Calculated properties

## C (Fd-3m), Be on C's site next to N on C's site
HSE06 hybrid DFT results
binding energy (positive if they attract) (Be_C(0) + N_C(+1) → Be_C–N_C(+1)): 2.44 eV
binding energy (positive if they attract) (Be_C(-1) + N_C(+1) → Be_C–N_C(0)): 3.32 eV
binding energy (positive if they attract) (Be_C(-2) + N_C(+1) → Be_C–N_C(-1)): 4.29 eV

## HfZrO$_{4}$ (Pc), Sr–Y defect pair (Sr$_\text{Hf}$–Y$_\text{Zr}$), ordered alloy
r2SCAN meta-GGA results
remark: the host may rearrange around Sr_Hf–Y_Zr(+1); the host may rearrange around Sr_Hf(+2)
binding energy (positive if they attract) (Sr_Hf(+2) + Y_Zr(-1) → Sr_Hf–Y_Zr(+1)): 0.28 eV

## monoclinic ZrO$_{2}$, Sr–Y defect pair (Sr$_\text{Zr}$–Y$_\text{Zr}$)
PBE0 results
remark: the host may rearrange around Sr_Zr–Y_Zr(-1); the host may rearrange around Sr_Zr(0)
binding energy (positive if they attract) (Sr_Zr(0) + Y_Zr(-1) → Sr_Zr–Y_Zr(-1)): 0.46 eV

## MgO (Fm$\bar{3}$m), Ga–vacancy defect pair (Ga$_\text{Mg}$–V$_\text{O}$)
HSE06 hybrid DFT results
binding energy (positive if they attract) (Fermi level at the valence band's top): -0.74 eV
binding energy (positive if they attract) (Fermi level at mid-gap): 0.28 eV
binding energy (positive if they attract) (Fermi level at the conduction band's bottom): 0.78 eV
binding energy (positive if they attract) (between neutral defects): 1.19 eV

## bixbyite In$_{2}$O$_{3}$ (Ia$\bar{3}$), Mo–Zn defect pair (Mo$_\text{In}$–Zn$_\text{In}$)
PBE0 results
binding energy (positive if they attract) (Mo_In(+3) + Zn_In(-1) → Mo_In–Zn_In(+2)): 1.39 eV
binding energy (positive if they attract) (Mo_In(+2) + Zn_In(-1) → Mo_In–Zn_In(+1)): 1.03 eV

## InGaZnO$_{4}$ (P2/m), W–H defect pair (W$_\text{In}$–H$_\text{i}$), ordered alloy
HSE06 hybrid DFT results
binding energy (positive if they attract) (Fermi level at the conduction band's bottom): -0.19 eV
binding energy (positive if they attract) (between neutral defects): -0.19 eV

## ZB GaAs, Te–Te defect pair (Te$_\text{As}$–Te$_\text{As}$)
r2SCAN meta-GGA results
binding energy (positive if they attract) (Te_As(+1) + Te_As(+1) → Te_As–Te_As(+2)): -0.28 eV

## C-type Y$_{2}$O$_{3}$, Ca–Hf defect pair (Ca$_\text{Y}$–Hf$_\text{Y}$)
HSE06 hybrid DFT results
binding energy (positive if they attract) (Fermi level at mid-gap): 0.37 eV
binding energy (positive if they attract) (Fermi level at the conduction band's bottom): -0.05 eV
binding energy (positive if they attract) (between neutral defects): 4.95 eV

## alpha-Al$_{2}$O$_{3}$, Y–vacancy defect pair (Y$_\text{Al}$–V$_\text{Al}$)
r2SCAN meta-GGA results
remark: Y_Al–v_Al can rearrange into a lower defect; v_Al can rearrange into a lower defect
binding energy (positive if they attract) (Y_Al(0) + v_Al(0) → Y_Al–v_Al(0)): 0.57 eV
binding energy (positive if they attract) (Y_Al(0) + v_Al(-1) → Y_Al–v_Al(-1)): 0.72 eV
binding energy (positive if they attract) (Y_Al(0) + v_Al(-3) → Y_Al–v_Al(-3)): 0.69 eV

## hafnon (HfSiO$_{4}$), P–vacancy defect pair (P$_\text{Si}$–V$_\text{Si}$)
HSE06 hybrid DFT results
remark: P_Si–v_Si(-5) has rearranged away from the named sites; P_Si–v_Si(-5) may not be converged; P_Si–v_Si can rearrange into a lower defect; v_Si(-4) may not be converged; v_Si can rearrange into a lower defect
binding energy (positive if they attract) (P_Si(-1) + v_Si(-4) → P_Si–v_Si(-5)): -0.69 eV

## wurtzite AlN, N–N defect pair (N$_\text{i}$–N$_\text{i}$)
HSE06 hybrid DFT results
remark: the host may rearrange around N_i–N_i(-4); N_i–N_i(-4) may not be converged
binding energy (positive if they attract) (Fermi level at the conduction band's bottom): -1.38 eV

## baddeleyite-type HfO$_{2}$, Y–H defect pair (Y$_\text{Hf}$–H$_\text{i}$)
HSE06 hybrid DFT results
binding energy (positive if they attract) (Fermi level at mid-gap): 0.40 eV
binding energy (positive if they attract) (Fermi level at the conduction band's bottom): -0.08 eV
binding energy (positive if they attract) (between neutral defects): 5.37 eV